First-principles data

## 4H-CSi, pair made of a boron dopant on a carbon site and a gallium dopant on a silicon site (B_C–Ga_Si), 4H polytype, charge -1, spin 1/2, on the hexagonal site of Si and the quasi-cubic site of C, about Cs symmetry, nucleus: C with 3 Si at 1.85 to 1.86 Å and 1 Ga at 1.98 Å, 3.28 Å from the atom with the most spin, mean of 2 alike
r2SCAN on HSE06 geometries results
remark: in a test radical the isotropic part was over 25% off the all-electron value
¹³C isotropic hyperfine parameter a_iso: 13.6 MHz
¹³C anisotropic hyperfine parameter b (A∥ = a + 2b): 6.15 MHz